Calculated properties

Task: estimate the r2SCAN result for orthorhombic Ta11Cr in Cmmm (under 16 GPa).
Answer: longest distance from Cr to its first shell of neighbours 2.733 Å and change in volume -6.620 %

Task: estimate the r2SCAN result for IrCr2SbO8 in Cmmm (-1.5% uniaxial strain along [001]) (remark: doubtful).
Answer: longest distance from Cr to its first shell of neighbours 1.964 Å and mean transverse strain 0.469 %

Q: What does r2SCAN give for orthorhombic Cr3B4 in Immm (under uniaxial strain of -1.6% in the [001] direction)?
A: The longest distance from Cr to its first shell of neighbours is 2.310 Å and the mean transverse strain is 0.374 %.

Task: estimate the r2SCAN result for monoclinic MoCrSb4 in Cm (biaxial ε∥ = -1.2%, (001) plane).
Answer: longest distance from Cr to its first shell of neighbours 3.072 Å and strain normal to the (001) plane 0.782 %

Task: estimate the r2SCAN result for orthorhombic CrCo2 in Cmcm (biaxial ε∥ = +2%, (001) plane).
Answer: longest distance from Cr to its first shell of neighbours 2.524 Å and strain normal to the (001) plane -1.200 %

Q: What does r2SCAN give for monoclinic CsCr5Se8 in C2/m (under 2 GPa)?
A: The longest distance from Cr to its first shell of neighbours is 2.644 Å and the change in volume is -3.539 %.

Q: What does r2SCAN give for CrRuP in Pnma?
A: The longest distance from Cr to its first shell of neighbours is 3.266 Å.

Task: estimate the r2SCAN result for Ca2CrP3 in P-1.
Answer: longest distance from Cr to its first shell of neighbours 2.226 Å